LaRhGe₃ (I4mm), (100) surface plane, 4.4 Å thick layer by DFT-LDA → work function Φ 4.43 eV
titanium, (101̄0)-oriented film, ca. 10 Å thick by GGA-PBE → work function Φ 3.86 eV
fluorite-type CoSi2 (Fm-3m), (110) surface, 9.4 Å film by GGA-PBEsol → work function Φ 4.96 eV [measured: CoSi2 (Fm-3m): work function = 4.4 eV]
In₂SbBi, Ge substituting for Bi (Ge_Bi) (site 2 of 3) in a sheet, 1 out of 6 by GGA-PBEsol (remark: doubtful) → work function Φ 4.74 eV
BiSbSe₂Te, I substituting for Te (I_Te) in a sheet, dopant: I, 25% by r²SCAN → work function Φ 4.54 eV
Ta₂W (P4/mmm), (110) surface plane, 9.2 Å thick layer by GGA-PBE → work function Φ 4.72 eV
Cu2Sb-type MnAlGe (P4/nmm), (001) surface, 5.8 Å film by r²SCAN (remark: doubtful) → work function Φ 4.57 eV
VNiSi (F4̄3m), (110) surface plane, 3.9 Å thick layer by WC → work function Φ 4.27 eV
L12 HfAl3 (Pm-3m), (111) surface, 7.0 Å film by GGA-PBEsol → work function Φ 4.52 eV
Ta₃WN₄ (Imm2), (100) surface plane, 4.4 Å thick layer by r²SCAN → work function Φ 4.23 eV
loellingite iron diarsenide, (100) surface plane, 13.1 Å thick layer by GGA-PBEsol (remark: doubtful) → work function Φ 4.76 eV
HfTa2C3 (Immm), (001) surface, 9.6 Å film by GGA-PBE → work function Φ 4.29 eV
TaNbN₂ (P6̄m2), (112̄0) surface plane, 4.4 Å thick layer by r²SCAN+SOC → work function Φ 4.17 eV
CoWP (Pnma), (001) surface plane, 6.7 Å thick layer by GGA-PBEsol → work function Φ 4.34 eV
alpha-ZrSi (Pnma), (001) surface, 7.9 Å film by r²SCAN → work function Φ 3.93 eV
ZnGe2SiTe2 (R3m), sheet, 1 layer by DFT-LDA (remark: doubtful) → work function Φ 5.72 eV
TiTaAgAl₃ (Amm2), (010) surface plane, 4.0 Å thick layer by GGA-PBE → work function Φ 3.98 eV
φ-AgIn2 (I4/mcm), (101) surface, 11.1 Å film by GGA-PBE → work function Φ 3.97 eV
PtNiSi₂ (Pmc2₁), (010) surface plane, 5.9 Å thick layer by GGA-PBEsol → work function Φ 4.64 eV
AuGa, (001)-oriented film, approx. thickness 9 Å, Zn instead of the outermost Ga by DFT-LDA → work function Φ 4.52 eV
NbSSe (R3m), nanosheet, 1L by DFT-LDA (remark: doubtful) → work function Φ 6.11 eV
KNaAu₂ (P4/mmm), (110) surface plane, 10.7 Å thick layer by DFT-LDA → work function Φ 3.16 eV
FeB-type hafnium monosilicide, (100) surface plane, 3.5 Å thick layer by rVV10 → work function Φ 3.51 eV
iron palladium (R3̄m), (112̄0) surface plane, 6.7 Å thick layer by GGA-PBE → work function Φ 4.41 eV
MoNiSi (F4̄3m), (110) surface plane, 3.9 Å thick layer by BLYP → work function Φ 3.99 eV
AgCuIn₄, (100)-oriented film, ca. 10 Å thick by WC → work function Φ 4.02 eV
marcasite iron ditelluride (Pnnm), (010) surface plane, 15.4 Å thick layer by GGA-PBE (remark: doubtful) → work function Φ 4.58 eV
Ag₂CuSn (P2₁/m), (100) surface plane, 4.9 Å thick layer by r²SCAN+SOC → work function Φ 4.50 eV
HfTaSe₄ (P2/m), nanosheet, N = 3 layers by r²SCAN+rVV10 → work function Φ 4.92 eV
NiSi, (001) film, about 11 Å thick, with Pd for the outermost Ni by GGA-PBEsol → work function Φ 4.57 eV
γ-TiAl (P4/mmm), (101) surface, 4.6 Å film by DFT-LDA → work function Φ 4.53 eV
B27 iron monoboride, (001) surface plane, 5.9 Å thick layer by GGA-PBE → work function Φ 4.70 eV [measured: FeB (Pnma): work function = 3.6 eV]